Ga in Cmce, (010) surface, 15.3 Å film
functional: r2SCAN+D3(BJ)
remark: doubtful: it includes the strain energy of another functional's geometry
surface energy: 1.3 J/m²
experiment: Ga (Cmce): mean surface energy = 0.767 J/m² (283 to 293 K)